Calculated properties

trigonal SnHfS2Se2 (P3m1, No. 156), neutral Sn-on-S antisite defect (next to 3 Sn), vs. pure elements, 24 atoms/cell by r²SCAN (remark: doubtful: it includes the strain energy of another functional's geometry) → energy of formation 2.58 eV
monoclinic CSi4 (C2/m, No. 12), neutral Si vacancy (site 2 of 4), 30-atom supercell, Si-rich conditions by GGA-PBEsol → energy of formation 0.77 eV
rhombohedral Zn5Mg2O7 (R3m, No. 160), neutral O vacancy (site 1 of 7), vs. pure elements, 42 atoms/cell by GGA-PBEsol → energy of formation 5.32 eV
CV2 (P-3m1), neutral V vacancy, 27-atom cell, V-rich by WC (remark: doubtful: it includes the strain energy of another functional's geometry) → energy of formation 4.78 eV